First-principles data

| formula | symmetry | system | functional | remark | energy of substitution [eV] |
|---|---|---|---|---|---|
| monoclinic HgZn2Se3 | #9 | Bi substitutional on Hg, site fraction 1/6 | hybrid DFT (HSE06) | doubtful | 1.95 |
| cubic NiTl2OsO6 | #225 | In substitutional on Ni, site fraction 1/4 | DFT (r2SCAN) | not the ground state; doubtful | -1.68 |